{"formula": "TlGeS2", "sg": "No. 62", "xc": "r²SCAN+rVV10", "splitting of the top two valence bands [eV]": 0.15}
{"formula": "LiPb2GaCl6", "sg": "No. 146", "xc": "r²SCAN+rVV10", "splitting of the top two valence bands [eV]": 0.82}
{"formula": "Cu2CdSiTe2S2", "sg": "No. 5", "xc": "r2SCAN meta-GGA", "splitting of the top two valence bands [eV]": 0.06}
{"formula": "CuP4S3Br", "sg": "No. 64", "xc": "r²SCAN+rVV10", "splitting of the top two valence bands [eV]": 0.00}
{"formula": "MgZn(TeO3)2", "sg": "No. 15", "xc": "r2SCAN meta-GGA", "splitting of the top two valence bands [eV]": 0.07}
{"formula": "strontium iodide", "sg": "No. 62", "xc": "r²SCAN+rVV10", "splitting of the top two valence bands [eV]": 0.00}
{"formula": "RbBiIF3", "sg": "No. 12", "xc": "r2SCAN meta-GGA", "splitting of the top two valence bands [eV]": 0.16}
{"formula": "BaLaBi2S6", "sg": "P21/c", "xc": "r²SCAN+rVV10", "splitting of the top two valence bands [eV]": 0.00}
{"formula": "ZnInAlTe2Se2", "sg": "C2", "xc": "r²SCAN+rVV10", "splitting of the top two valence bands [eV]": 0.34}
{"formula": "lithium tartrate", "sg": "No. 9", "xc": "r²SCAN+rVV10", "splitting of the top two valence bands [eV]": 0.00}
{"formula": "K4Pa3TaN8", "sg": "No. 166", "xc": "r2SCAN meta-GGA", "splitting of the top two valence bands [eV]": 0.00}
{"formula": "NaSr3Be3(BO3)3F4", "sg": "No. 160", "xc": "r2SCAN meta-GGA", "splitting of the top two valence bands [eV]": 0.37}
{"formula": "LaScO2Te", "sg": "No. 63", "xc": "r2SCAN meta-GGA", "splitting of the top two valence bands [eV]": 0.06}
{"formula": "KInBrCl", "sg": "P4mm", "xc": "r²SCAN+rVV10", "splitting of the top two valence bands [eV]": 2.89}
{"formula": "Na3Sr2PaO6", "sg": "No. 12", "xc": "r2SCAN meta-GGA", "splitting of the top two valence bands [eV]": 0.00}
{"formula": "Cs2IBr7", "sg": "No. 139", "xc": "r²SCAN+rVV10", "splitting of the top two valence bands [eV]": 0.01}
{"formula": "Cs2K3NaCl6", "sg": "No. 12", "xc": "r²SCAN+rVV10", "splitting of the top two valence bands [eV]": 0.00}
{"formula": "SrGa4O7", "sg": "No. 15", "xc": "r2SCAN meta-GGA", "splitting of the top two valence bands [eV]": 0.44}
{"formula": "BaSrOTe", "sg": "No. 129", "xc": "r²SCAN+rVV10", "splitting of the top two valence bands [eV]": 0.05}
{"formula": "Cs3NbPoS3", "sg": "No. 160", "xc": "r²SCAN+rVV10", "splitting of the top two valence bands [eV]": 0.00}
{"formula": "Cs2Na3Br5", "sg": "No. 12", "xc": "r²SCAN+rVV10", "splitting of the top two valence bands [eV]": 0.05}
{"formula": "NaBaAgGeS4", "sg": "I-4", "xc": "r2SCAN meta-GGA", "splitting of the top two valence bands [eV]": 1.02}
{"formula": "RbMgRhCl6", "sg": "No. 149", "xc": "r²SCAN+rVV10", "splitting of the top two valence bands [eV]": 0.00}
{"formula": "LaTmS3", "sg": "No. 62", "xc": "r2SCAN meta-GGA", "splitting of the top two valence bands [eV]": 0.00}
{"formula": "Ca2AlRhO5", "sg": "Cmc21", "xc": "r2SCAN meta-GGA", "splitting of the top two valence bands [eV]": 0.03}
{"formula": "Li3CaReN3", "sg": "R-3", "xc": "r2SCAN meta-GGA", "splitting of the top two valence bands [eV]": 0.20}
{"formula": "MgTiSiO5", "sg": "No. 9", "xc": "r2SCAN meta-GGA", "splitting of the top two valence bands [eV]": 0.00}
{"formula": "LaBiV2O8", "sg": "No. 119", "xc": "r2SCAN meta-GGA", "splitting of the top two valence bands [eV]": 0.24}
{"formula": "AlBr3·6H2O", "sg": "No. 167", "xc": "r²SCAN+rVV10", "splitting of the top two valence bands [eV]": 0.10}
{"formula": "YScSe3", "sg": "No. 12", "xc": "r²SCAN+rVV10", "splitting of the top two valence bands [eV]": 0.14}
{"formula": "C11H12N4S2", "sg": "No. 2", "xc": "r²SCAN+rVV10", "splitting of the top two valence bands [eV]": 0.03}
{"formula": "NaSn2(PO4)3", "sg": "No. 148", "xc": "r2SCAN meta-GGA", "splitting of the top two valence bands [eV]": 0.00}